| crystal | symmetry | case | functional | distance between P and its nearest neighbor Se in the +2 charge state [Å] | Δr(P) from the lattice site, q = +2 [Å] | distance between P and its nearest neighbor Zn in the +1 charge state [Å] | Δr(P) from the lattice site, q = +1 [Å] | distance between P and its nearest neighbor Zn in the 0 charge state [Å] | Δr(P) from the lattice site, q = 0 [Å] |
|---|---|---|---|---|---|---|---|---|---|
| MgZn3Se4 | No. 215 | P atom occupying a Se lattice site, ordered alloy | DFT-r2SCAN | 2.30 | 1.11 | 2.33 | 0.87 | 2.33 | 0.14 |